Simulation summary

clean Rh(111) surface, surface Rh atom (bonded to 9 Rh, and to 2 C of the adsorbate; 0.1 Å above the adsorbate-free surface's top heavy atom; one of 2 alike) beside intact adsorbed pyridine, coverage 1.01 per nm²; r2SCAN+rVV10; shortest bond length Rh-Rh: 2.63 Å; longest bond length Rh-Rh: 2.85 Å; shortest bond length Rh-C (to the adsorbate): 2.17 Å; longest bond length Rh-C (to the adsorbate): 2.18 Å